Computed values

Al$_9$Cu$_2$Ba in I4$_1$/amd / r2SCAN / elastic constant C$_{11}$ 124 GPa / elastic constant C$_{12}$ 65.1 GPa / elastic constant C$_{13}$ 52.9 GPa / elastic constant C$_{33}$ 108 GPa / elastic constant C$_{44}$ 36.6 GPa / elastic constant C$_{66}$ 50.7 GPa
HfS2 in P63/mmc / r²SCAN+rVV10 (remark: elastically unstable) / elastic constant C$_{11}$ 139 GPa / elastic constant C$_{12}$ 25.4 GPa / elastic constant C$_{13}$ 4.4 GPa / elastic constant C$_{33}$ 27.0 GPa / elastic constant C$_{44}$ -4.3 GPa